Computed values

We ran rev-vdW-DF2 on C substituting for N (C_N) (site 1 of 2) in BN [P-6m2] (1 of 18 replaced) and found that its largest local magnetic moment (spin contribution) is 0.270 Bohr magnetons.
When the (10-10) surface of hexagonal NiSe (film 12.6 angstroms in thickness) is calculated with BLYP, the electron work function is 4.91 eV.